Calculated properties

compound; space group; method; shear modulus [GPa]; Young's modulus (Y) [GPa]
Au2AsP2; C2/m; DFT-r2SCAN; 34; 90